gas-phase dissociation Hf(NH2)2(NMe2) → Hf(NH2)2 + NMe2 / B2GP-PLYP-D3(BJ)//ωB97X-D3(BJ) (remark: not checked against measurements; the spin-orbit correction may lower a closed shell slightly too much) / energy required to break the bond at T = 0 K: 3.87 eV
gas-phase dissociation Hf(iPr)(OMe)3 → Hf(iPr)(OMe)2 + OCH3 / PBE0-D3(BJ)//ωB97X-D3(BJ) (remark: not checked against measurements) / energy required to break the bond at T = 0 K: 5.18 eV
dissociation of HfCl<sub>2</sub>(NH<sub>2</sub>) into HfCl(NH<sub>2</sub>) and Cl in the gas phase / PBE0-D3(BJ)//ωB97X-D3(BJ) (remark: not checked against measurements; the spin-orbit correction may lower a closed shell slightly too much) / energy required to break the bond at T = 0 K: 5.30 eV
the gas-phase dissociation Ge2H6 → GeH3 + GeH3 / CCSD(T)//ωB97X-D3(BJ) (remark: not checked against measurements) / energy required to break the bond at T = 0 K: 2.98 eV
gas-phase dissociation Sc(MeCp)2 → Sc(MeCp) + MeCp / r²SCAN-D4//ωB97X-D3(BJ) (remark: not checked against measurements) / energy required to break the bond at T = 0 K: 4.24 eV
gas-phase dissociation TaMe5 → TaMe4 + CH3 / PBE0-D3(BJ)//ωB97X-D3(BJ) (remark: not checked against measurements; a structure keeps a stray imaginary mode) / energy required to break the bond at T = 0 K: 2.32 eV
the gas-phase dissociation C2H6 → C2H5 + H, parent molecule: ethane / CCSD(T)//ωB97X-D3(BJ) (remark: not checked against measurements) / energy required to break the bond at T = 0 K: 4.28 eV
gas-phase dissociation Si(tBu)Cl3 → SiCl3 + tBu / PBE0-D3(BJ)//ωB97X-D3(BJ) (remark: not checked against measurements) / energy required to break the bond at T = 0 K: 3.43 eV